Calculated properties

Crystal  Symmetry  System  Method  Remark  Result
Fe7Al2  P-3m1, #164  (0001) biaxial strain, ε∥ = +3.6%, ε⊥ = 0  HSE12s  -  magnetic moment 2.41 μB/atom
Ca4SbTe2Cl  I4/mmm, #139  -  DFT (PBEsol)  -  lowest optical phonon at the zone centre (negative if imaginary) 34.17 cm⁻¹
AuPd2Zn  I4/mmm, #139  -  optB88-vdW  -  volume 15.7 Å³/atom
Sr2CuGe  Amm2, #38  -  DFT (PBEsol)  -  density of states within about 0.2 eV of the Fermi level 0.584 states/eV per atom; mean Fermi velocity 3.465 10⁵ m/s; shear modulus (Hill average) 19.30 GPa; Young's modulus (Hill average) 49.19 GPa; Drude plasma energy (mean over directions) 2.973 eV; resistivity times mean free path, ρλ (mean over directions) 22.85 10⁻¹⁶ Ω m²
Na2CuRhCl6  R3, #146  -  mBEEF  doubtful: it includes the strain energy of another functional's geometry  formation energy -1.29 eV/atom
TlPN2  Fd-3m  -  HSE06 hybrid DFT  without LO-TO splitting  highest zone-center phonon 1296 cm-1
Ca2Zn3Si  R-3m  -  HSE06 hybrid DFT  -  lowest optical phonon at the zone centre (negative if imaginary) 90.34 cm⁻¹
Ba2NiPdO6  P3m1  -  HSE06 hybrid DFT  doubtful: it includes the strain energy of another functional's geometry  energy of mixing from BaNiO3 and BaPdO3 in the P63mc structure 8.529 meV/atom
hafnium germanate (HfGeO4)  I-4m2, #119  -  HSE06 hybrid DFT  -  calculated smallest direct gap 5.261 eV
PtBiTe  Pmn21, #31  ε_[001] = +2.4%, uniaxial  r2SCAN meta-GGA  -  longest distance from Pt to its first shell of neighbours 2.818 Å; mean transverse strain -0.805 %
MoNi6In  P4/mmm  -  PET-OMat-S (machine-learned potential)  -  shear modulus (Hill average) 77.77 GPa; Young's modulus (Hill average) 204.4 GPa; elastic constant C11 261.0 GPa; elastic constant C12 147.3 GPa; elastic constant C13 145.1 GPa; elastic constant C33 251.1 GPa
La10CuAu  I4/mmm, #139  -  DFT (PBEsol)  -  longitudinal speed of sound in a polycrystal 2.767 km/s; transverse speed of sound in a polycrystal 1.604 km/s; elastic Debye temperature 169.7 K
SrIr2B2N  I4/mmm, #139  under 5 GPa pressure  HSE06 hybrid DFT  -  density of states within about 0.2 eV of the Fermi level 0.207 states/eV per atom
Y3AlIn2O9  Cc  -  DFT (PBEsol)  -  transverse speed of sound in a polycrystal 3.516 km/s; elastic Debye temperature 497.4 K
RbK2TeH  P4/mmm, #123  -  DD-r2SCANH  -  calculated band gap 4.52 eV
Ag2HgGeS2Te2  Fmm2  -  MS0  doubtful: it includes the strain energy of another functional's geometry  formation energy -0.14 eV/atom